DFT results

formula & case & theory & remark & energy of the transition state less that on the clean surface, both relative to the gas [eV] \\
\hline
the reaction SiHCl3* → SiCl3* + H* on Si-terminated PtSi(011) (axes b < a < c) precovered with 6.3 Cl per nm² & 1.58 nm² cell & RPBE//rev-vdW-DF2 & the surface itself rearranges; the clean surface was searched harder than the layer & 2.05 \\